DFT results

| crystal | system | theory | shortest Ni–Al bond length between adsorbate and surface [angstrom] | shortest Cl–Al bond length between adsorbate and surface [angstrom] | nickel–chlorine bond length in the adsorbate [angstrom] |
|---|---|---|---|---|---|
| adsorbed NiCl on NiAl(110) (mixed Al/Ni termination, Al precoverage 12.8 nm⁻²) | 0.94 nm² cell | rev-vdW-DF2 | 2.34 | 2.30 | 2.27 |